Task: estimate the HISS result for the (110) facet of WPt₅Cu₄ in P4/mmm (5.9 Å film).
Answer: E_vac − EF 5.15 eV

Task: estimate the DFT (LDA) result for the (101̄0) facet of NaGeSb in P6₃mc (13.9 Å film).
Answer: E_vac − EF 3.71 eV